Simulation summary

Task: estimate the LAK with a full core hole on r²SCAN geometries result for an O atom (neighbours Zn at 1.94 Å (which has 4 O), Zn at 1.94 Å (4 O), Zn at 1.98 Å (4 O), Zn at 2.05 Å (4 O)) in a-InGaZnO₄ (low density, 4.75 g/cc) (non-defective cell, melt-quench realization 4, spectrum broadened by 1 eV, photon energies calibrated using the experimental ZnO peak) (remark: such values missed their lab check; a learned potential made the glass).
Answer: photon energy at which the O K-edge absorption cross section first reaches 0.25 Mb 531.77 eV, centroid energy of the O K-edge absorption spectrum between 528 and 548 eV 538.77 eV, O K-edge XAS peak position (1st of 3 peaks) 534.1 eV, O K-edge absorption peak energy (2nd of 3 peaks) 536.2 eV and energy of the 3rd of 3 peaks in the O K-edge XAS spectrum 545.1 eV

Q: What does LAK with a full core hole on r²SCAN geometries give for an O atom (neighbours Zn at 2.09 Å (which has 4 O), In at 2.11 Å (5 O), Zn at 2.15 Å (5 O), In at 2.17 Å (6 O)) in a-In-Zn-O (cation ratio In:Zn = 5:1) (non-defective cell, melt-quench realization 3, spectrum broadened by 1 eV, photon energies calibrated using the experimental ZnO peak) (remark: such values missed their lab check; a learned potential made the glass)?
A: The photon energy at which the O K-edge absorption cross section first reaches 0.25 Mb is 531.46 eV, the centroid energy of the O K-edge absorption spectrum between 528 and 548 eV is 538.03 eV, the O K-edge XAS peak position (1st of 2 peaks) is 534.1 eV and the O K-edge absorption peak energy (2nd of 2 peaks) is 536.2 eV.

Task: estimate the r²SCAN with a full core hole result for a random O atom in a-In-Zn-O (cation ratio In:Zn = 1:5) (defects: none) (remark: such values missed their lab check; a learned potential made the glass).
Answer: arithmetic mean of the oxygen K-edge onsets of 48 sites (defined at 0.25 Mb, 1 eV spectral broadening, energy axis calibrated with the measured ZnO peak) 531.84 eV, lower end of the range of oxygen K-edge onsets across 48 sites (defined at 0.25 Mb, 1 eV spectral broadening, energy axis calibrated with the measured ZnO peak) 531.17 eV, onset energy E_onset of the O K absorption edge at 0.25 Mb (largest of 48 site values, 1 eV broadening, calibrated against the measured ZnO peak) 532.51 eV, 1σ spread in the O K-edge onset energy across 48 sites 0.32 eV, mean E_onset at the O K edge (6 sites bonded to 2 In + 2 Zn, threshold 0.25 Mb, broadening 1 eV, calibrated to expt. ZnO peak) 531.68 eV and mean E_onset at the O K edge (4 sites bonded to 1 In + 2 Zn, threshold 0.25 Mb, broadening 1 eV, calibrated to expt. ZnO peak) 531.36 eV

Task: estimate the r²SCAN with half a core hole result for an O atom (neighbours Ga at 1.83 Å (which has 4 O), In at 2.07 Å (5 O), In at 2.18 Å (6 O)) in amorphous multicomponent oxide with In, Ga and Zn cations in a mole ratio of 5:1:3 (non-defective cell, melt-quench realization 5, spectrum broadened by 1 eV, photon energies calibrated using the experimental ZnO peak) (remark: such values missed their lab check; a learned potential made the glass).
Answer: photon energy at which the O K-edge absorption cross section first reaches 0.25 Mb 532.22 eV, centroid energy of the O K-edge absorption spectrum between 528 and 548 eV 538.43 eV, O K-edge XAS peak position (1st of 2 peaks) 534.5 eV and O K-edge absorption peak energy (2nd of 2 peaks) 537.3 eV

Q: What does r²SCAN with half a core hole give for an O atom (neighbours Ga at 1.84 Å (which has 4 O), Ga at 1.88 Å (4 O), Ga at 1.97 Å (3 O); 3.52 Å from the defect) at an O vacancy (charge 0; the missing O was bonded to 1 Ga and 3 Zn; nearest metals Ga at 1.6 Å, Zn at 1.7 Å, Zn at 2.6 Å, Zn at 2.8 Å and Ga at 3.2 Å) in a-Ga-Zn-O (cation ratio Ga:Zn = 1:5) (broadened by 1 eV, energy scale aligned to the experimental peak of ZnO) (remark: such values missed their lab check; a learned potential made the glass)?
A: The photon energy at which the O K-edge absorption cross section first reaches 0.25 Mb is 532.60 eV, the centroid energy of the O K-edge absorption spectrum between 528 and 548 eV is 539.20 eV, the O K-edge XAS peak position (1st of 3 peaks) is 534.6 eV, the O K-edge absorption peak energy (2nd of 3 peaks) is 536.9 eV and the energy of the 3rd of 3 peaks in the O K-edge XAS spectrum is 540.3 eV.

Q: What does r²SCAN with a full core hole give for an O atom (neighbours Ga at 1.91 Å (which has 4 O), Ga at 1.92 Å (4 O), Zn at 1.98 Å (4 O), Zn at 2.25 Å (4 O)) in a-Ga-Zn-O (cation ratio Ga:Zn = 1:1) (non-defective cell, melt-quench realization 2, spectrum broadened by 1 eV, photon energies calibrated using the experimental ZnO peak) (remark: such values missed their lab check; a learned potential made the glass)?
A: The photon energy at which the O K-edge absorption cross section first reaches 0.25 Mb is 533.13 eV, the centroid energy of the O K-edge absorption spectrum between 528 and 548 eV is 538.62 eV and the X-ray energy at which the O K-edge absorption has its only peak is 534.9 eV.

Task: estimate the r²SCAN with a full core hole result for an O atom (neighbours Zn at 2.05 Å (which has 4 O), In at 2.14 Å (5 O), In at 2.23 Å (6 O), In at 2.25 Å (5 O)) in a-In-Zn-O (cation ratio In:Zn = 2:1) (non-defective cell, melt-quench realization 2, spectrum broadened by 1 eV, photon energies calibrated using the experimental ZnO peak) (remark: such values missed their lab check; a learned potential made the glass).
Answer: photon energy at which the O K-edge absorption cross section first reaches 0.25 Mb 531.76 eV, centroid energy of the O K-edge absorption spectrum between 528 and 548 eV 537.93 eV, O K-edge XAS peak position (1st of 2 peaks) 533.9 eV and O K-edge absorption peak energy (2nd of 2 peaks) 541.9 eV

Q: What does r²SCAN with half a core hole give for an O atom (neighbours Ga at 1.78 Å (which has 4 O), Ga at 1.80 Å (4 O), Zn at 2.44 Å (5 O)) in a-Ga-Zn-O (cation ratio Ga:Zn = 1:2) (defect-free melt-quenched model 7, after rearrangement to a lower-energy configuration, 1 eV broadening, energies calibrated against the measured peak of ZnO) (remark: such values missed their lab check; a learned potential made the glass)?
A: The photon energy at which the O K-edge absorption cross section first reaches 0.25 Mb is 531.80 eV, the centroid energy of the O K-edge absorption spectrum between 528 and 548 eV is 538.92 eV, the O K-edge XAS peak position (1st of 2 peaks) is 536.5 eV and the O K-edge absorption peak energy (2nd of 2 peaks) is 540.6 eV.

Task: estimate the r²SCAN with half a core hole result for an O atom (neighbours In at 2.11 Å (which has 5 O), In at 2.18 Å (5 O), In at 2.19 Å (5 O), In at 2.25 Å (6 O)) in amorphous multicomponent oxide with In, Ga and Zn cations in a mole ratio of 10:1:1 (non-defective cell, melt-quench realization 7, spectrum broadened by 1 eV, photon energies calibrated using the experimental ZnO peak) (remark: such values missed their lab check; a learned potential made the glass).
Answer: photon energy at which the O K-edge absorption cross section first reaches 0.25 Mb 531.22 eV, centroid energy of the O K-edge absorption spectrum between 528 and 548 eV 538.67 eV, O K-edge XAS peak position (1st of 2 peaks) 533.1 eV and O K-edge absorption peak energy (2nd of 2 peaks) 539.7 eV

Q: What does r²SCAN with half a core hole give for the mean spectrum of 56 random O atoms in a-In-Zn-O (cation ratio In:Zn = 1:3) (pristine, broadened by 1 eV, energies aligned to the experimental peak of ZnO) (remark: such values missed their lab check; a learned potential made the glass)?
A: The photon energy at which the O K-edge absorption cross section first reaches 0.25 Mb is 531.62 eV, the centroid energy of the O K-edge absorption spectrum between 528 and 548 eV is 538.66 eV and the X-ray energy at which the O K-edge absorption has its only peak is 534.8 eV.

Q: What does r²SCAN with a full core hole give for an O atom (neighbours Ga at 1.80 Å (which has 4 O), Ga at 1.83 Å (4 O), Zn at 2.03 Å (5 O)) in amorphous Ga-Zn oxide (Ga:Zn = 5:1) (defect-free, quenched sample 7, 1 eV broadening, energy scale calibrated to ZnO's measured peak) (remark: such values missed their lab check; a learned potential made the glass)?
A: The photon energy at which the O K-edge absorption cross section first reaches 0.25 Mb is 532.50 eV, the centroid energy of the O K-edge absorption spectrum between 528 and 548 eV is 539.20 eV, the O K-edge XAS peak position (1st of 2 peaks) is 534.5 eV and the O K-edge absorption peak energy (2nd of 2 peaks) is 538.3 eV.

Q: What does r²SCAN with half a core hole give for an O atom (neighbours Ga at 1.80 Å (which has 4 O), Ga at 1.92 Å (6 O), Ga at 1.93 Å (5 O)) in amorphous In-Ga-Zn oxide (In:Ga:Zn = 1:4:1) (defect-free, quenched sample 2, 1 eV broadening, energy scale calibrated to ZnO's measured peak) (remark: such values missed their lab check; a learned potential made the glass)?
A: The photon energy at which the O K-edge absorption cross section first reaches 0.25 Mb is 532.86 eV, the centroid energy of the O K-edge absorption spectrum between 528 and 548 eV is 539.91 eV, the O K-edge XAS peak position (1st of 2 peaks) is 535.0 eV and the O K-edge absorption peak energy (2nd of 2 peaks) is 540.9 eV.

Task: estimate the r²SCAN with a full core hole result for a random O atom in amorphous multicomponent oxide with In, Ga and Zn cations in a mole ratio of 1:2:1 (defects: none) (remark: such values missed their lab check; a learned potential made the glass).
Answer: mean E_onset at the O K edge (7 sites bonded to 2 In + 1 Ga, threshold 0.25 Mb, broadening 1 eV, calibrated to expt. ZnO peak) 531.84 eV, ⟨E_onset⟩ of the O K edge (mean of 6 sites coordinated to 2 In + 1 Ga + 1 Zn, σ_abs = 0.25 Mb, broadening 1 eV, aligned to exp. ZnO peak) 532.14 eV, mean E_onset at the O K edge (14 sites bonded to 1 In + 2 Ga, threshold 0.25 Mb, broadening 1 eV, calibrated to expt. ZnO peak) 532.39 eV, ⟨E_onset⟩ of the O K edge (mean of 4 sites coordinated to 1 In + 2 Ga + 1 Zn, σ_abs = 0.25 Mb, broadening 1 eV, aligned to exp. ZnO peak) 532.71 eV, ⟨E_onset⟩ of the O K edge (mean of 8 sites coordinated to 1 In + 1 Ga + 1 Zn, σ_abs = 0.25 Mb, broadening 1 eV, aligned to exp. ZnO peak) 531.87 eV and ⟨E_onset⟩ of the O K edge (mean of 4 sites coordinated to 1 In + 1 Ga + 2 Zn, σ_abs = 0.25 Mb, broadening 1 eV, aligned to exp. ZnO peak) 532.34 eV

Q: What does r²SCAN with half a core hole give for an O atom (neighbours Ga at 1.85 Å (which has 4 O), Ga at 1.89 Å (4 O), Ga at 1.89 Å (4 O)) in a-In-Ga-O (cation ratio In:Ga = 1:5) (non-defective cell, melt-quench realization 4, spectrum broadened by 1 eV, photon energies calibrated using the experimental ZnO peak) (remark: such values missed their lab check; a learned potential made the glass)?
A: The photon energy at which the O K-edge absorption cross section first reaches 0.25 Mb is 533.25 eV, the centroid energy of the O K-edge absorption spectrum between 528 and 548 eV is 539.33 eV, the O K-edge XAS peak position (1st of 3 peaks) is 535.7 eV, the O K-edge absorption peak energy (2nd of 3 peaks) is 540.6 eV and the energy of the 3rd of 3 peaks in the O K-edge XAS spectrum is 545.7 eV.

Task: estimate the r²SCAN with half a core hole result for an O atom (neighbours Ga at 1.88 Å (which has 4 O), Ga at 2.01 Å (5 O), In at 2.13 Å (5 O), In at 2.45 Å (5 O); 3.39 Å from the defect) at an O vacancy (charge 0; the missing O was bonded to 1 In, 1 Ga and 2 Zn; nearest metals In at 1.7 Å, Zn at 1.9 Å, Zn at 2.2 Å, Ga at 2.6 Å and In at 3.6 Å) in amorphous multicomponent oxide with In, Ga and Zn cations in a mole ratio of 3:2:1 (broadened by 1 eV, energy scale aligned to the experimental peak of ZnO) (remark: such values missed their lab check; a learned potential made the glass; includes a lasting rearrangement of the glass).
Answer: photon energy at which the O K-edge absorption cross section first reaches 0.25 Mb 532.34 eV, centroid energy of the O K-edge absorption spectrum between 528 and 548 eV 538.68 eV, O K-edge XAS peak position (1st of 4 peaks) 534.1 eV, O K-edge absorption peak energy (2nd of 4 peaks) 535.7 eV, energy of the 3rd of 4 peaks in the O K-edge XAS spectrum 537.7 eV and O K-edge NEXAFS peak position (4th of 4) 546.4 eV

Task: estimate the LAK with a full core hole on r²SCAN geometries result for an O atom (of a hydroxyl; neighbours Ga at 1.98 Å (which has 5 O), Ga at 2.10 Å (5 O), In at 2.14 Å (6 O); H at 1.005 Å; 1.01 Å from the defect) at interstitial H (charge +1; as a hydroxyl; nearest metals Ga at 2.5 Å, Ga at 2.6 Å, In at 2.7 Å, In at 2.8 Å and In at 2.9 Å) in a-In-Ga-O (cation ratio In:Ga = 2:1) (broadened by 1 eV, energy scale aligned to the experimental peak of ZnO) (remark: such values missed their lab check; a learned potential made the glass).
Answer: photon energy at which the O K-edge absorption cross section first reaches 0.25 Mb 534.02 eV, centroid energy of the O K-edge absorption spectrum between 528 and 548 eV 540.02 eV, O K-edge XAS peak position (1st of 3 peaks) 535.7 eV, O K-edge absorption peak energy (2nd of 3 peaks) 538.4 eV and energy of the 3rd of 3 peaks in the O K-edge XAS spectrum 541.5 eV

Task: estimate the r²SCAN with half a core hole result for an O atom (neighbours In at 2.04 Å (which has 4 O), In at 2.07 Å (5 O), In at 2.13 Å (5 O); 2.83 Å from the defect) at an O vacancy (charge +2; the missing O was bonded to 3 In; nearest metals In at 2.3 Å, In at 2.4 Å, In at 3.3 Å, In at 3.4 Å and In at 4.0 Å) in non-crystalline In₂O₃ (broadened by 1 eV, energy scale aligned to the experimental peak of ZnO) (remark: such values missed their lab check; a learned potential made the glass; includes a lasting rearrangement of the glass).
Answer: photon energy at which the O K-edge absorption cross section first reaches 0.25 Mb 531.49 eV, centroid energy of the O K-edge absorption spectrum between 528 and 548 eV 538.45 eV, O K-edge XAS peak position (1st of 4 peaks) 533.7 eV, O K-edge absorption peak energy (2nd of 4 peaks) 537.3 eV, energy of the 3rd of 4 peaks in the O K-edge XAS spectrum 542.3 eV and O K-edge NEXAFS peak position (4th of 4) 547.2 eV

Task: estimate the r²SCAN with half a core hole result for a hydroxyl's O at interstitial H (charge +1) in amorphous In-Ga-Zn oxide (In:Ga:Zn = 5:1:6) (remark: such values missed their lab check; a learned potential made the glass; some sites aren't minima in HSE06; some sites include a lasting rearrangement of the glass).
Answer: mean E_onset at the O K edge (8 sites bonded to 1 In + 2 Zn, threshold 0.25 Mb, broadening 1 eV, calibrated to expt. ZnO peak) 533.48 eV, O K-edge XAS centroid (528–548 eV, 1 eV broadening, calibrated to the measured ZnO peak, averaged over 30 sites) 539.87 eV, center of gravity of the O K-edge absorption spectrum between 528 and 548 eV (broadened by 1 eV, calibrated against the measured peak of ZnO, lowest of 30 sites) 539.33 eV, highest O K-edge XAS centroid among 30 sites (528–548 eV window, 1 eV broadening, aligned to the experimental peak of ZnO) 540.36 eV, 1σ spread of the O K-edge absorption centroid over 30 sites 0.25 eV and centroid of the O K-edge X-ray absorption spectrum from 528 to 548 eV, broadened by 1 eV, aligned to the experimental peak of ZnO and averaged over the 11 O sites coordinated by 2 In and 1 Zn 539.83 eV

Task: estimate the LAK with a full core hole on r²SCAN geometries result for an O atom (neighbours Zn at 1.97 Å (which has 4 O), Zn at 1.97 Å (4 O), In at 2.20 Å (6 O), In at 2.37 Å (6 O)) in amorphous multicomponent oxide with In, Ga and Zn cations in a mole ratio of 1:3:6 (non-defective cell, melt-quench realization 6, spectrum broadened by 1 eV, photon energies calibrated using the experimental ZnO peak) (remark: such values missed their lab check; a learned potential made the glass).
Answer: photon energy at which the O K-edge absorption cross section first reaches 0.25 Mb 531.87 eV, centroid energy of the O K-edge absorption spectrum between 528 and 548 eV 538.06 eV, O K-edge XAS peak position (1st of 2 peaks) 533.5 eV and O K-edge absorption peak energy (2nd of 2 peaks) 537.4 eV

Task: estimate the r²SCAN with a full core hole result for an O atom (neighbours Ga at 1.83 Å (which has 4 O), Zn at 1.99 Å (4 O), In at 2.18 Å (6 O)) in amorphous multicomponent oxide with In, Ga and Zn cations in a mole ratio of 2:2:1 (non-defective cell, melt-quench realization 8, spectrum broadened by 1 eV, photon energies calibrated using the experimental ZnO peak) (remark: such values missed their lab check; a learned potential made the glass).
Answer: photon energy at which the O K-edge absorption cross section first reaches 0.25 Mb 531.83 eV, centroid energy of the O K-edge absorption spectrum between 528 and 548 eV 538.44 eV, O K-edge XAS peak position (1st of 2 peaks) 535.4 eV and O K-edge absorption peak energy (2nd of 2 peaks) 538.3 eV

Q: What does LAK with a full core hole on r²SCAN geometries give for an O atom (neighbours Ga at 1.97 Å (which has 5 O), In at 2.24 Å (4 O), In at 2.24 Å (6 O), In at 2.28 Å (5 O); 2.61 Å from the defect) at an O vacancy (charge 0; the missing O was bonded to 3 In and 1 Ga; nearest metals In at 1.7 Å, In at 2.0 Å, Ga at 2.4 Å, In at 2.7 Å and In at 3.6 Å) in a-In-Ga-O (cation ratio In:Ga = 3:1) (broadened by 1 eV, energy scale aligned to the experimental peak of ZnO) (remark: such values missed their lab check; a learned potential made the glass)?
A: The photon energy at which the O K-edge absorption cross section first reaches 0.25 Mb is 531.83 eV, the centroid energy of the O K-edge absorption spectrum between 528 and 548 eV is 538.34 eV, the O K-edge XAS peak position (1st of 2 peaks) is 533.5 eV and the O K-edge absorption peak energy (2nd of 2 peaks) is 538.4 eV.

Task: estimate the r²SCAN with a full core hole result for an O atom (neighbours In at 2.04 Å (which has 4 O), In at 2.16 Å (5 O), In at 2.17 Å (6 O)) in amorphous multicomponent oxide with In, Ga and Zn cations in a mole ratio of 2:1:1 (non-defective cell, melt-quench realization 7, spectrum broadened by 1 eV, photon energies calibrated using the experimental ZnO peak) (remark: such values missed their lab check; a learned potential made the glass).
Answer: photon energy at which the O K-edge absorption cross section first reaches 0.25 Mb 530.88 eV, centroid energy of the O K-edge absorption spectrum between 528 and 548 eV 538.16 eV, O K-edge XAS peak position (1st of 4 peaks) 533.7 eV, O K-edge absorption peak energy (2nd of 4 peaks) 536.5 eV, energy of the 3rd of 4 peaks in the O K-edge XAS spectrum 539.5 eV and O K-edge NEXAFS peak position (4th of 4) 544.8 eV

Q: What does LAK with a full core hole on r²SCAN geometries give for an O atom (of a hydroxyl; neighbours Ga at 1.90 Å (which has 4 O), Ga at 1.95 Å (5 O); H at 1.002 Å; 1.0 Å from the defect) at interstitial H (charge +1; as a hydroxyl; nearest metals Ga at 2.2 Å, Ga at 2.4 Å, Ga at 2.5 Å, In at 2.9 Å and Ga at 3.3 Å) in a-In-Ga-O (cation ratio In:Ga = 1:2) (broadened by 1 eV, energy scale aligned to the experimental peak of ZnO) (remark: such values missed their lab check; a learned potential made the glass)?
A: The photon energy at which the O K-edge absorption cross section first reaches 0.25 Mb is 533.63 eV, the centroid energy of the O K-edge absorption spectrum between 528 and 548 eV is 539.93 eV, the O K-edge XAS peak position (1st of 2 peaks) is 537.1 eV and the O K-edge absorption peak energy (2nd of 2 peaks) is 539.9 eV.

Task: estimate the r²SCAN with half a core hole result for an O atom (neighbours Ga at 1.88 Å (which has 4 O), Ga at 1.90 Å (4 O), Ga at 1.94 Å (4 O)) in amorphous Ga-Zn oxide (Ga:Zn = 2:1) (defect-free, quenched sample 6, 1 eV broadening, energy scale calibrated to ZnO's measured peak) (remark: such values missed their lab check; a learned potential made the glass).
Answer: photon energy at which the O K-edge absorption cross section first reaches 0.25 Mb 533.34 eV, centroid energy of the O K-edge absorption spectrum between 528 and 548 eV 538.98 eV and X-ray energy at which the O K-edge absorption has its only peak 537.6 eV